First-principles data

| formula | symmetry | functional | result |
|---|---|---|---|
| V₂MnAgO₇ | No. 5 | r²SCAN+U | bulk elastic modulus 85 GPa |
| CrBaF₅ | No. 19 | r²SCAN+U shifted to the HSE06 gap | refractive index n (λ → ∞) 1.56; optical dielectric constant 2.44; 589 nm refractive index 1.57; birefringence Δn at long wavelengths 0.019; refractive-index anisotropy at 589 nm 0.019; Abbe number 77 |
| CrO₅As | No. 14 | r²SCAN+U+rVV10 | first-order pressure coefficient of the electronic gap 5.3 meV/GPa; theoretical volumetric deformation potential of the energy gap -0.35 eV; theoretical rate of change of the minimum vertical gap with the natural logarithm of volume -0.01 eV; logarithmic derivative of the magnetic moment with respect to volume -0.03; bulk modulus 66.0 GPa |
| MgGeO₃ | No. 11 | r²SCAN+rVV10 | zz component of the Mg electric-field-gradient tensor in its principal axis system 2.83 ×10²¹ V/m²; EFG asymmetry (Mg) 0.07; magnitude of e²qQ/h at the Mg site 13.6 MHz; maximum magnesium nuclear quadrupole resonance (NQR) frequency 4.08 MHz; zz component of the Ge electric-field-gradient tensor in its principal axis system -6.05 ×10²¹ V/m²; EFG asymmetry (Ge) 0.49 |
| RuMo2Se4 | P-1 | DFT (r2SCAN) | Pugh ratio (K/G) 1.53; v_l 3.67 km/s; S-wave velocity V_S 2.17 km/s; Debye velocity 2.40 km/s; T_D 256 K; minimal lattice thermal conductivity (k_min) 0.57 W/m·K |
| Mo₃Nb₄Ta₄ | No. 12 | DFT (r2SCAN) | Ta 5d partial density of states at the Fermi level per eV per Ta atom 0.94; Nb 4d partial density of states at the Fermi level per eV per Nb atom 0.94; Mo 4d partial density of states at the Fermi level per eV per Mo atom 0.59 |
| Zn₅TaZr₆ | No. 71 | DFT (r2SCAN) | mean atoms-in-molecules (AIM) charge on Zr 1.08 e; mean atoms-in-molecules (AIM) charge on Ta -1.12 e; mean atoms-in-molecules (AIM) charge on Zn -1.07 e |
| Zr₆AsSe₂ | No. 58 | DFT (r2SCAN) | volume per atom 20 Å^3/atom |
| Ga₈Zn | No. 139 | DFT (r2SCAN) | imaginary part of the interband dielectric function at 3 eV 4.2; imaginary part of the interband dielectric function at 5 eV 0.86 |
| OsAc₃Li₂O₉ | No. 164 | DFT (r2SCAN) | magnetic moment on the osmium atom 0.50 μB |
| Pd₉Fe₂Hf | No. 123 | DFT (r2SCAN) | DOS at the Fermi level 0.39 per eV per atom |
| AgOsOCl4 | P-1 | DFT (r2SCAN) | paramagnetic Curie temperature θ_p 8.7 K |
| C8H12Br4 | P21/c | r²SCAN+rVV10 | second-order elastic constant C11 16.3 GPa; second-order elastic constant C12 11.9 GPa; second-order elastic constant C13 7.8 GPa; second-order elastic constant C22 13.8 GPa; second-order elastic constant C23 7.0 GPa; second-order elastic constant C33 35.6 GPa |
| SnNp₃K₂S₈ | No. 160 | r²SCAN+rVV10 shifted to the HSE06 gap | refractive index n (λ → ∞) 2.35; optical dielectric constant 5.51; 589 nm refractive index 2.77; birefringence Δn at long wavelengths 0.226; refractive-index anisotropy at 589 nm 0.567; direct-transition absorption onset at α = 1 × 10⁴ cm⁻¹ 1.99 eV |
| Co6OF11 | Amm2 | r²SCAN+U | m_e* 20.00 m_e |
| NbLi₂O₃ | No. 12 | DFT (r2SCAN) | density-of-states mass of conduction electrons 3.4 m_e; effective density of states in the conduction band at 300 K 1.6e+20 cm⁻³; E_CB2 − E_CB1 0.62 eV; hole effective mass 2.3 m_e; m*_DOS,h 2.9 m_e; effective DOS N_v (T = 300 K) 1.2e+20 cm⁻³ |